Simulation summary

| Formula | Space group | Case | Theory | Near-Fermi-level density of states (DOS, window half-width ≈ 0.4 eV) [states/eV per atom] |
|---|---|---|---|---|
| monoclinic TiMoSe4 | Cm | neutral point defect Se_Mo, calculated in a cell of 36 atoms | r2SCAN+D3(BJ) | 0.412 |
| tetragonal ordered ZrSe0.25S0.75 | I4mm | - | r²SCAN | 0.585 |
| NbMoSn2S8 | Pmm2 | - | HISS+SOC | 0.252 |
| tetragonal ScMo2Al4 | I4/mmm | neutral point defect V_Mo, calculated in a cell of 28 atoms | HSE | 0.320 |
| Pd12CuIn3 | P4/mmm | Hg substituting for In (site 1 of 2), 1 in 6 | r2SCAN+D3(BJ)-ATM+SOC | 0.766 |
| rhombohedral Mg4Rh3Ni | R-3m | point defect Zn_Mg (next to 3 Ni and 5 Rh), 1/16 substitution | GGA-PBEsol | 0.630 |
| Cu2OCl2 | Fddd | S substituting for Cl, 25% S | vdW-DF3-opt1 | 0.575 |
| PdHgRh2O6 | Cmmm | Cl substituting for O (2-fold site), 1 in 18 | r2SCAN+D3(BJ) | 0.597 |